Computed values

Crystal  Space group  System  Functional  εzz (z normal to the (0001) plane) [%]
ordered Sn₀.₅Si₄.₅C  P3, #143  +2% biaxial strain in the (0001) plane  PBE  -0.651